Simulation summary

Calculations on the lanthanum tin selenide La$_{3}$SnSe$_{3}$ (R3c, rhombohedral) with r2SCAN+rVV10 yield a magnetic moment per atom of 0.00 μB per atom.
Calculations on the vanadium cobalt boride V$_{2}$CoB$_{5}$ (Cmcm, orthorhombic) with GGA-PBE yield a mean atomic volume of 7.8 Å^3/atom.
With GGA-PBE, we obtain for the cobalt nickel palladium nitride Co$_{2}$NiPdN (P4/mmm, tetragonal) a density of 8.97 g/cc, a signed distance to the hull of all other phases (positive above) of 38 meV atom⁻¹, an atomisation energy per atom of 4.73 eV per atom and an electronic density of states at the Fermi level N(E$_{F}$) of 1.27 per eV per atom.
With r2SCAN+rVV10, we obtain for the lithium silver arsenide Li$_{5}$AgAs$_{2}$ (R3m, rhombohedral) a mean atomic volume of 14.8 Å^3/atom.